First-principles data

NaCe3S6 (sodium cerium sulfide) [No. 36] | r²SCAN shifted to the HSE06 gap | n_∞: 3.34 | electronic dielectric constant: 11.2 | optical constant n at 589 nm: 3.18 | birefringence Δn at long wavelengths: 1.323 | birefringence Δn at 589 nm: 0.360 | optical absorption edge at 1 μm⁻¹ (direct transitions only): 0.57 eV
LiSrBr3 (lithium strontium bromide) [No. 15] | r²SCAN+rVV10 shifted to the HSE06 gap | n_∞: 1.75 | electronic dielectric constant: 3.08 | optical constant n at 589 nm: 1.78 | birefringence Δn at long wavelengths: 0.023 | birefringence Δn at 589 nm: 0.025 | Abbe no.: 36
CuCrHfS4 (copper chromium hafnium sulfide) [No. 3] | r²SCAN shifted to the HSE06 gap | n_∞: 3.10 | electronic dielectric constant: 9.59 | optical constant n at 589 nm: 4.15 | birefringence Δn at long wavelengths: 0.184 | birefringence Δn at 589 nm: 0.855 | optical absorption edge at 1 μm⁻¹ (direct transitions only): 1.80 eV
BaPdNpO6 (barium palladium neptunium oxide) [No. 163] | r²SCAN shifted to the HSE06 gap | n_∞: 2.20 | electronic dielectric constant: 4.85 | optical constant n at 589 nm: 2.31 | birefringence Δn at long wavelengths: 0.207 | birefringence Δn at 589 nm: 0.254 | Abbe no.: 13